When the fcc Cu Σ5(310)[001] symmetric tilt grain boundary with substitutional Au (GB coverage of one Au atom per 0.20 nm², uniaxial strain along the GB normal at 0 K with no lateral strain, 40-site bicrystal supercell, shortest dimension 3.6 Å, 12 Å between GBs, zero strain at the solute-free bicrystal length, positive in tension) is calculated with r²SCAN (remark: not fully relaxed), the normal stress at 19.5% strain is 11.4 GPa and the normal stress at 21% strain is 11.9 GPa.